With r2SCAN+rVV10, we obtain for the reaction MoF6 → MoF6* (in which the surface's Si-Ge bond parts) on Si0.5Ge0.5(100) surface in which each Si–Ge dimer has OH on Si and H on Ge, with the OH alternating between the two sides of the row (1.22 nm² supercell) (remark: its electronic state is in doubt; one random arrangement of the alloy) a lower bound on the transition state's imaginary frequency of 123 cm-1. With transition-state theory on HSE06-D3(BJ)//r2SCAN+rVV10, we obtain for the reaction C3H9Si* + HNMe2 → C5H15NSi + H* (HNMe2 = dimethylamine) at a full inhibitor layer of (dimethylamino)trimethylsilane (bound by SiMe3(NMe2) + H* → SiC3H9* + C2H7N; 0.7 per nm²) on methylated a-SiO2 slab modeling SiOCH, bearing 2.8 Si-CH3 groups and 1.4 OH groups per nm² (A = 1.45 nm², P = 10 Pa) (remark: r2SCAN+rVV10 missed its lab check on layers' densities and losses; a higher saddle may lie on the way; one patch of a glass that a learned potential made; the slab may have a lower form) a Arrhenius activation energy of the reaction from the adsorbed state (250 °C) of 1.19 eV, a log10 of the rate constant of the reaction from the adsorbed state in s⁻¹ (250 °C) of -1.2, a log10 of the reverse rate constant in s⁻¹ (250 °C) of 6.5 and a log10 of the reaction probability per collision (250 °C) of -14.1. With transition-state theory on r2SCAN+rVV10, we obtain for the reaction O-H* + ZnEt2 → O-ZnEt* + C2H6 (ZnEt2 = diethylzinc) at a full inhibitor layer of (dimethylamino)trimethylsilane (bound by SiMe3(NMe2) + H* → SiC3H9* + C2H7N; 2.7 per nm²), less one molecule per cell, on amorphous Al2O3 with 7.2 OH per nm² (1.11 nm² cell, gas at 10 Pa) (remark: not checked against measurements; one patch of a glass that a learned potential made; the slab has a lower form; with estimated vibrations) a log10 of the net rate per site in s⁻¹, ignoring competing reactions (150 °C) of 4.4, a log10 of the net rate per site in s⁻¹, ignoring competing reactions (250 °C) of 4.3 and a log10 of the net rate per site in s⁻¹, ignoring competing reactions (350 °C) of 4.2. Calculations on the reaction Ru(PhEt)(Et-chd) → Ru(PhEt)* + Et-chd (Ru(PhEt)(Et-chd) = (1-ethyl-1,4-cyclohexadiene)(ethylbenzene)ruthenium) on F/NH-terminated amorphous Si3N4 (4.3 F nm⁻², 4.3 NH nm⁻²) (1.16 nm² supercell) with rev-vdW-DF2//r2SCAN+rVV10 (remark: r2SCAN+rVV10 missed its lab check on barriers; a higher saddle may lie on the way; a lower path may exist; an approximate top, which may be no true saddle; crowded by its periodic images; its edge-sharing tetrahedra may be unusually reactive; one patch of a glass that a learned potential made; the slab has a lower form) yield an activation barrier (from the adsorbed state) of 1.99 eV.